First-principles data

Calculations on (tert-butylimido)tris(dimethylamido)tantalum adsorbed on a full inhibitor layer of (dimethylamino)trimethylsilane (bound by SiMe3(NMe2) → SiC5H14N* + ½ H2; 1.9 per nm²) on bare Ru(0001) slab (1.57 nm² of surface per supercell) with r2SCAN+rVV10 yield a minimum distance between hydrogen atoms of the molecule and hydrogen atoms of the inhibitors of 2.06 Å, a precursor Ta height above the top non-hydrogen atom of the undisturbed layer of 2.9 Å and a net QTAIM (Bader) charge of the adsorbed species of 0.00 e.